Calculated properties

r²SCAN gives Ba2BiGaO6 (space group Fm-3m) an absorption cross section per particle volume (C_abs/V) for a small sphere immersed in water, 400 to 700 nm of 6.8 μm²/μm³ and an absorption cross section per particle volume (C_abs/V) for a small sphere immersed in water, 700 to 1350 nm of 3.9 μm²/μm³. r²SCAN gives ScCu₄Si₂ (space group R-3m) a minimum Cu–Si interatomic distance of 2.32 Å and a minimum Sc–Si interatomic distance of 2.87 Å. HSE06 gives CsK2BiCl6 (space group C2/c) a calculated lowest direct bandgap of 4.80 eV, a calculated band gap including spin-orbit coupling of 3.70 eV and a calculated lowest direct bandgap including spin-orbit interaction of 3.73 eV. r²SCAN gives TiTa₅ (space group Cmmm) a titanium electric field gradient (V_zz) of 0.58 ×10²¹ V/m², a (V_xx − V_yy)/V_zz at the Ti site of 0.66, an unsigned quadrupole coupling constant (QCC) of Ti of 3.48 MHz and a highest NQR transition frequency for Ti of 0.711 MHz. r²SCAN gives YAg₆Sn₆ (space group Immm) a partial DOS of Y 4d states at E_F per eV and Y atom of 0.58, a partial DOS of Ag 4d states at E_F per eV and Ag atom of 0.049, a partial DOS of Sn 5s states at E_F per eV and Sn atom of 0.074 and a partial DOS of Sn 5p states at E_F per eV and Sn atom of 0.34. r2SCAN shifted to the HSE06 gap gives LaTiO2N (space group P1) a calculated E_onset − E_g of 0.56 eV, a direct absorption onset at α = 10 μm⁻¹ of 2.81 eV, a direct absorption coefficient at 589 nm of 2.9 per μm and a photovoltaic efficiency limit of a 0.5 μm film from direct optical transitions of 15.1 %. r²SCAN predicts that ZnIrSbO₆ (space group P4₂nm) has an energy above the hull (EAH) of 34 meV atom⁻¹, a cohesive energy of 4.41 eV atom⁻¹, a mass density of 7.94 g/cm^3 and a ΔE_f with SOC of -1.284 eV atom⁻¹. r²SCAN predicts that Li₂RhSi₂ (space group R-3m) has a NN Li–Li separation of 2.48 Å and a minimum Rh–Si interatomic distance of 2.49 Å. r²SCAN gives Sc₂MgAl (space group P4/mmm) a Bader partial charge averaged over Sc sites of 1.17 e and a Bader partial charge averaged over Al sites of -2.05 e. r²SCAN predicts that PdCuAuZn (space group F-43m) has a volume of 14 Å^3/atom. r2SCAN+rVV10 predicts that Ba₄InTe₅ (space group I4) has a m_e* of 1.40 m0. r²SCAN gives Gd₃MnB₇ (space group Cmcm) a total magnetic moment per atom of 1.9 μ_B/atom. r²SCAN gives CeCuPb (space group P6₃/mmc) a ρλ product along the least favorable axis of 206 ×10⁻¹⁶ Ω m². r2SCAN+rVV10 predicts that CsKCa₂As₂ (space group P4mm) has an in-plane (ab) hole effective mass of 2.1 m0 and a hole effective mass along the c axis of 0.51 m0. r2SCAN+rVV10 gives C₁₆H₁₇NO₅S (space group P-1) an unsigned quadrupole coupling constant (QCC) of S of 31.7 MHz and a highest NQR transition frequency for S of 16.1 MHz. r2SCAN+U gives Na₂AgCuCl₅ (space group Cmc2₁) an avg. Bader vol. (Na) of 10.0 Å3, an avg. Bader vol. (Ag) of 18.7 Å3, an avg. Bader vol. (Cu) of 13.6 Å3 and an avg. Bader vol. (Cl) of 30.9 Å3. r²SCAN predicts that RbSbClF₃ (space group P-1) has an avg. Bader vol. (Rb) of 26.8 Å3, an avg. Bader vol. (Sb) of 18.8 Å3, an avg. Bader vol. (Cl) of 35.1 Å3 and an avg. Bader vol. (F) of 15.9 Å3. r²SCAN gives YAlGe (space group I4/mmm) an absorption cross section per particle volume (C_abs/V) for a small sphere immersed in water, 400 to 700 nm of 12 μm²/μm³ and an absorption cross section per particle volume (C_abs/V) for a small sphere immersed in water, 700 to 1350 nm of 4.9 μm²/μm³. r²SCAN gives NbPdSn (space group P6₃/mmc) an imaginary part of the interband dielectric function at 0.5 eV of 65, an imaginary part of the interband dielectric function at 0.75 eV of 51, an imaginary part of the interband dielectric function at 1 eV of 36, an imaginary part of the interband dielectric function at 1.25 eV of 27, an imaginary part of the interband dielectric function at 1.5 eV of 21 and an imaginary part of the interband dielectric function at 2 eV of 15. r²SCAN predicts that Hf5N4 (space group I4/m) has a wavelength of the reflectance dip of 700 nm and a dip reflectance of 57 %. r2SCAN + SOC gives cementite-type Cr₃C a MAE/V of 0.11 MJ/m³ and a magnetic anisotropy energy (MAE) of 0.0088 meV per magnetic atom. r2SCAN+U predicts that Tl₂Np₂O₇ (space group C2/m) has an avg. Bader vol. (Tl) of 28.9 Å3, an avg. Bader vol. (Np) of 14.7 Å3 and an avg. Bader vol. (O) of 15.4 Å3. r²SCAN gives Y₄Ir₃Ag (space group R-3m) an enthalpy of formation of -0.8 eV atom⁻¹. r²SCAN predicts that CuInCr4Se8 (space group F-43m) has a local magnetic moment on Cu of -0.09 μ_B and a local magnetic moment on Cr of 2.94 μ_B. r²SCAN predicts that PbPtCrO₆ (space group P-31c) has a valence-band separation E_v1 − E_v2 within the VBM spin channel of 0.00 eV. r²SCAN gives Y₂Ge₃ (space group P4/mbm) an occupation n_4d per Y atom of 2.1, a centre of gravity of the occupied Y 4d states with respect to the Fermi energy of -2.84 eV, an occupation n_4s per Ge atom of 1.4, a centre of gravity of the occupied Ge 4s states with respect to the Fermi energy of -8.60 eV, an occupation n_4p per Ge atom of 2.8 and a centre of gravity of the occupied Ge 4p states with respect to the Fermi energy of -3.20 eV. HSE06 predicts that LiCuF₆ (space group C2/c) has a calculated band gap E_g of 2.3 eV. r2SCAN+rVV10 predicts that K2CdNpSe4 (space group P2/m) has a minimum Np–Se interatomic distance of 2.82 Å, a minimum Cd–Se interatomic distance of 2.84 Å and a minimum K–Se interatomic distance of 3.21 Å. r²SCAN predicts that Ti₂FeAl₂ (space group I4₁/amd) has a density of states at the Fermi energy of 0.20 per eV per atom. r²SCAN gives Hf₂Ti₄In₃ (space group C2/m) an occupation n_5d per Hf atom of 3.1, a centre of gravity of the occupied Hf 5d states with respect to the Fermi energy of -1.56 eV, an occupation n_3d per Ti atom of 2.9, a centre of gravity of the occupied Ti 3d states with respect to the Fermi energy of -1.10 eV, an occupation n_5s per In atom of 1.1 and a centre of gravity of the occupied In 5s states with respect to the Fermi energy of -6.09 eV. r2SCAN+rVV10 predicts that Sr₅Bi₂O₂ (space group P4/mmm) has a conduction-band effective mass parallel to the ab plane of 0.64 m0 and an electron effective mass along the c axis of 0.11 m0. r²SCAN gives Sc2NiGe3 (space group Cm) an occupation n_3d per Sc atom of 2.0, a centre of gravity of the occupied Sc 3d states with respect to the Fermi energy of -2.00 eV, an occupation n_3d per Ni atom of 8.9, a centre of gravity of the occupied Ni 3d states with respect to the Fermi energy of -2.30 eV, an occupation n_4s per Ge atom of 1.4 and a centre of gravity of the occupied Ge 4s states with respect to the Fermi energy of -9.03 eV.